Computed values

With PBEsol ΔSCF on r2SCAN+rVV10 geometries, we obtain for a surface Ta atom (bonded to 5 N, and to Cl of the adsorbate; 0.6 Å below the adsorbate-free surface's top heavy atom; one of 2 alike) beside intact adsorbed SiH2Cl2 on bare cubic TaN(100), distorted (coverage 0.65 per nm²) (remark: its lab check passed, but had no case like this; the thin slab distorts; the surface is metastable, as it has a lower form; the slab is probably too thin, so it may be 0.4 eV off; at best metastable, as a reacted form is lower) a Ta 4f7/2 binding energy shift relative to the substrate peak of -0.15 eV.